DFT results

Within r2SCAN, GeO$_{16}$Si$_{7}$ (space group #71) is found to have an E$_{form}$ of -2.73 eV/atom.